DFT results

## monoclinic Ba3SrZn2As2Sb2 in Pm, No. 6
DFT-HSE06 results
largest normal-mode wavenumber at the simulation cell's Brillouin-zone center: 252.9 cm⁻¹
E_mix (ref. Ba2ZnAsSb and Sr2ZnAsSb, both P21/m): 4.907 meV/atom

## cubic Mg3NiO4 in Pm-3m, No. 221, +3% [110] uniaxial strain
DFT-r2SCAN results
largest normal-mode wavenumber at the simulation cell's Brillouin-zone center: 564.9 cm⁻¹
largest single-site spin moment (m_max): 1.577 Bohr magnetons
strain-induced change in total energy: 7.704 meV/atom
uniaxial normal stress (compression negative): 8.781 GPa

## monoclinic NbO2F (niobium dioxide fluoride) in Cc, No. 9
HSE06+D3(BJ) results
largest normal-mode wavenumber at the simulation cell's Brillouin-zone center: 1038 cm⁻¹

## monoclinic Li2AgAuS2 in C2/m, No. 12
DFT-PBEsol results
largest normal-mode wavenumber at the simulation cell's Brillouin-zone center: 409.4 cm⁻¹
E_mix (ref. LiAgS and LiAuS, both Cmme): -9.436 meV/atom